First-principles data

LAK ΔSCF on r2SCAN geometries run on underdense amorphous InGaZnO4 of density 5.24 g/cm³, nearest metal to an H on metal at an O vacancy holding one H (charge +1) (remark: not checked against measurements; a learned potential made the glass; without the cell's charged background, about 0.2 eV higher per unit of positive charge; some sites aren't minima in HSE06; some sites include a lasting rearrangement of the glass) finished: core-level Ga 2p binding-energy shift (relative to its element's mean in the defect-free film, mean over 13 sites where that is Ga) = 0.19 eV, core-level Ga 2p binding-energy shift (relative to its element's mean in the defect-free film, lowest of 13 sites where that is Ga) = -0.32 eV, core-level Ga 2p binding-energy shift (relative to its element's mean in the defect-free film, highest of 13 sites where that is Ga) = 0.64 eV, core-level Zn 2p binding-energy shift (relative to its element's mean in the defect-free film, mean over 7 sites where that is Zn) = 0.31 eV, core-level Zn 2p binding-energy shift (relative to its element's mean in the defect-free film, lowest of 7 sites where that is Zn) = -0.02 eV, core-level Zn 2p binding-energy shift (relative to its element's mean in the defect-free film, highest of 7 sites where that is Zn) = 0.91 eV